According to PBEsol, Ag$_{2}$AuPt (space group R3m) has a mean density of states in a window of roughly ±0.4 eV centred on E$_{F}$ of 0.355 states/eV per atom.

According to PET-MAD-S 1.6 (machine-learned potential), C$_{2}$CdHgN$_{4}$ (space group R$\bar{3}$m) (1/1 superlattice) has an enthalpy of formation of 0.17 eV/atom.